Simulation summary

Compound; Space group; System; Functional; Remark; Result
dissociation of adsorbed HCl into Cl* and H* on Rh(111) at a Cl precoverage of 7.0 nm⁻²; -; cell cross-section 1.01 nm^2; optB88-vdW//rev-vdW-DF2; "the same calculation in rev-vdW-DF2 missed its lab check on clean surfaces' barriers; any barrier to entering the layer is left out"; apparent activation barrier, referenced to the gas-phase reactant 0.16 eV
rutile GeO2; -; substitutional Ga impurity at the Ge site (Ga_Ge), charge state -1; r2SCAN; -; "smallest eigenvalue of the on-site force-constant matrix of Ga 16.6 eV/Å²; middle eigenvalue of the on-site force-constant matrix of Ga 17.1 eV/Å²; largest eigenvalue of the on-site force-constant matrix of Ga 29.1 eV/Å²"
amorphous InGaZnO_x (In/Ga/Zn molar ratio 10/1/1); -; "In atom (bonded to 5 O and 1 H; to 5 O without the defect; 2.10 Å from the defect) at an O vacancy holding two H (charge 0; as two H on metals; the missing O was bonded to 3 In and 1 Zn; nearest metals In at 2.1 Å, In at 2.2 Å, Zn at 2.3 Å, In at 3.1 Å and In at 3.2 Å)"; r2SCAN; "such values missed their lab check, which had only other elements; a learned potential made the glass"; "¹¹⁵In C_Q 192 MHz; asymmetry ηQ of the quadrupole coupling tensor 0.32"
gas-phase dipolar dissociation e⁻ + Ru(C2H4)(CO)2 → Ru(C2H4)(CO)⁻ + CO⁺ + e⁻; -; -; PBE0-D3(BJ)//ωB97X-D3(BJ); not checked against measurements; 0 K thermochemical threshold energy 14.88 eV
InAl7N8; Cm; Au on Al's site, an ordered alloy, on the 4b site with 4 N neighbours at a mean 1.90 Å; r2SCAN; the spin is unsure; "number of singly occupied orbitals in the +2 charge state 2; number of singly occupied orbitals in the -1 charge state 1; number of singly occupied orbitals in the -2 charge state 0.0; μ_Au in the PAW sphere at defect charge state q = +2 0.46 μ_B; μ_Au in the PAW sphere at defect charge state q = -1 0.30 μ_B"
gas-phase ion-pair formation e⁻ + Ru(chd)(CO) → Ru(CO)⁻ + chd⁺ + e⁻; -; chd: 1,3-cyclohexadiene; ωB97M-V//ωB97X-D3(BJ); not checked against measurements; 0 K thermochemical threshold energy 9.48 eV
amorphous InGaZnO_x (In/Ga/Zn molar ratio 1/3/2); -; "O vacancy holding one H (charge 0; as H on metal; the missing O was bonded to 2 Ga and 1 Zn; nearest metals Ga at 1.8 Å, Ga at 1.9 Å, Zn at 2.6 Å, Ga at 3.5 Å and Zn at 3.6 Å)"; LAK on r2SCAN geometries; "not checked against measurements; a learned potential made the glass; this form is never the stable one in HSE06"; "rms width of the whole ESR spectrum from In, Ga and H hyperfine coupling 47.9 mT; overall ESR hyperfine broadening from In, Ga and H nuclei (standard deviation σ, single dominant nucleus excluded) 32.6 mT; spin delocalization (participation ratio, fraction of the ~170-atom cell) 0.050"
gaseous SiCl4(NHMe2); -; name: tetrachloro(dimethylamine)silicon; binary-encounter-Bethe (BEB) theory on Hartree-Fock orbitals with an ωB97M-V threshold; not checked against measurements; "total ionization cross section at an incident electron energy of 12 eV 0.481 Å²; total ionization cross section at an incident electron energy of 15 eV 2.55 Å²; total ionization cross section at an incident electron energy of 20 eV 7.65 Å²; total ionization cross section at an incident electron energy of 30 eV 15.1 Å²; total ionization cross section at an incident electron energy of 50 eV 21.3 Å²; total ionization cross section at an incident electron energy of 70 eV 22.5 Å²"